DFT results

| Crystal | System | Method | Smallest bond length d(Hf–O) [Å] | Longest Hf–O bond [Å] | Hafnium–oxygen bond distance to the adsorbate [Å] |
|---|---|---|---|---|---|
| hydroxylated m-HfO2(001) at a bridging OH coverage of 7.6 nm⁻² | surface Hf atom (bonded to 6 O, and to O of the adsorbate; 1.1 Å below the adsorbate-free surface's top heavy atom) beside intact adsorbed EtOH, adsorbate coverage of 0.95 per nm² | r2SCAN+rVV10 | 1.98 | 2.25 | 2.35 |